Pt(111)/wz-AlN(0001)/Pt(111) heterostructure under short-circuit conditions, 8 cation planes thick, fcc Pt strained to fit the film, abrupt single-domain model, with 1/3 N removed for each outermost cation at its top interface, polarized away from the top interface; PBEsol with a finer k-mesh on r2SCAN+rVV10 geometries (remark: not checked against measurements; an electrode reconstructed; an electrode reconstructed in the reference capacitor; includes any change in the interface's reconstruction); energy change from the stoichiometric interface (relative to N2 at 0 K, uncorrected): 1.78 eV per N removed